Calculated properties

(001) As2Fe4Sc surface [P4_2/mnm, No. 136], t_film = 9.3 Å | DFT-PBEsol | electronic density of states near the Fermi level (within about 0.2 eV) 0.865 states/eV per atom | spin polarization P close to the Fermi level -3.24 % | max. atomic spin moment ms 2.346 μB
InSc3Zn2 [P4/mmm, No. 123] | HSEsol | electronic density of states near the Fermi level (within about 0.2 eV) 0.453 states/eV per atom
Ba2IrNiZn6 [R-3m, No. 166] | HISS | electronic density of states near the Fermi level (within about 0.2 eV) 0.197 states/eV per atom
(10-10) Au3InMg4 surface [R-3m, No. 166], t_film = 6.8 Å | SG4 (remark: doubtful: the cells may differ in a second way, such as a distortion that only some of them made, so their differences needn't come from the stated change) | electronic density of states near the Fermi level (within about 0.2 eV) 0.372 states/eV per atom
(010) Al3La3Si surface [Imm2, No. 44], t_film = 8.8 Å | DFT (LDA) | electronic density of states near the Fermi level (within about 0.2 eV) 0.957 states/eV per atom
Au2Cu8Si, film, in (100) orientation,, thickness t ≈ 13 Å (ordered-cell indices), Pt substitution at the outermost Au sites | DFT-PBEsol (remark: doubtful) | electronic density of states near the Fermi level (within about 0.2 eV) 0.304 states/eV per atom
MoPd2 [R-3m], (0001) surface, 13.4 Å film | BLYP | electronic density of states near the Fermi level (within about 0.2 eV) 1.049 states/eV per atom
(11-20) AgAlCo2 surface [P3m1, No. 156], t_film = 8.1 Å | r²SCAN+rVV10 | electronic density of states near the Fermi level (within about 0.2 eV) 0.500 states/eV per atom | spin polarization P close to the Fermi level -45.39 % | max. atomic spin moment ms 2.148 μB
(110) Fe2ScV surface [P4/mmm, No. 123], t_film = 10.3 Å | WC | electronic density of states near the Fermi level (within about 0.2 eV) 0.926 states/eV per atom
Zr3S [I-4], (110) surface, 15.2 Å film | DFT-PBEsol | electronic density of states near the Fermi level (within about 0.2 eV) 0.920 states/eV per atom
PtTa2 [I4/mcm, No. 140] | DFT-PBEsol | electronic density of states near the Fermi level (within about 0.2 eV) 0.708 states/eV per atom | isotropic shear modulus μ (Hill approximation) 111.7 GPa | E_Hill 292.4 GPa | C11 391.2 GPa | C12 219.7 GPa | C13 139.9 GPa
(101) Mg5NiPd4 surface [P4/mmm, No. 123], t_film = 11.8 Å | HISS (remark: doubtful) | electronic density of states near the Fermi level (within about 0.2 eV) 0.310 states/eV per atom
(101) CGaTi3 surface [P4/mbm, No. 127], t_film = 11.8 Å | DFT-r2SCAN | electronic density of states near the Fermi level (within about 0.2 eV) 0.786 states/eV per atom
AgAu2SrZn2 [P-3m1, No. 164] | DFT-PBEsol | electronic density of states near the Fermi level (within about 0.2 eV) 0.374 states/eV per atom | isotropic shear modulus μ (Hill approximation) 27.56 GPa | E_Hill 73.32 GPa | C11 139.5 GPa | C12 79.17 GPa | C13 49.01 GPa
(100) Ge2LaMnTi surface [I-4m2, No. 119], t_film = 8.1 Å | BEEF-vdW (remark: doubtful) | electronic density of states near the Fermi level (within about 0.2 eV) 0.794 states/eV per atom | spin polarization P close to the Fermi level -1.20 % | max. atomic spin moment ms 3.052 μB
MgSc2N [P63/mmc], (11-20) surface, 4.8 Å film | DFT-PBEsol | electronic density of states near the Fermi level (within about 0.2 eV) 1.243 states/eV per atom